Computed values

silicon vacancy (V_Si) in the vicinity of the Si(001)-HfO$_2$ interface, HfO$_2$/Si(001) interface 1 at the upper face of the Si, 1.7 Å deep in Si, site with Si coordination number 4 / TASK (remark: one site in one model; the defect moves or rebonds away from this site; includes a wider rearrangement of the stack; not converged with the cell's size; the same calculation in HSE06 missed its lab check) / effective Hubbard correlation energy U of the defect at charge +1: 0.52 eV / effective Hubbard correlation energy U of the defect at charge 0: 1.27 eV